DFT-PBEsol gives ordered Mg₀.₅Zn₀.₅Se in P3m1 a directionally averaged hole effective mass (harmonic mean) of 0.333 m₀, an isotropic shear modulus μ (Hill approximation) of 19.18 GPa, a modulus of elasticity (Hill average) of 51.54 GPa, an elastic tensor component C11 of 82.35 GPa and an elastic tensor component C12 of 43.22 GPa.
DFT-PBEsol predicts that Ta₃WC₄ in R3̄m (at a pressure of 5 GPa) has a volume strain εV of -1.354 %.
hybrid DFT (HSE06) predicts that lanthanum chromite (LaCrO₃) in Pnma (↑↓↑↓ spin stacking of (110) planes) has a net spin moment of 0.00 μB/atom.
DFT (LDA) predicts that AlB7N8 in Imm2 (at 1.5 GPa) has a calculated smallest direct gap of 2.673 eV.
hybrid DFT (HSE06) gives a 2D sheet of lead(II) oxide (PbO) (uniaxial strain of +1.5% in the sheet plane, transverse to the shortest primitive vector) an IP of 5.15 eV.
DFT (r2SCAN) gives GeSi₂O₆ in C2 ((001)-plane biaxial strain: -0.5%) a longest Si bond length in the first coordination shell of 1.624 angstrom and a relative change in the (001) interplanar spacing of 0.179 %.
HSE06@PBE gives a 2D sheet of ordered In₀.₇₅Ga₀.₂₅Se (remark: doubtful) an E_vac − E_CBM of 3.94 eV.
PET-OMAD-S (machine-learned potential) predicts that CaAu2In in Fm-3m has a lowest ω_opt(Γ) (< 0 if imaginary) of 53.74 cm^-1.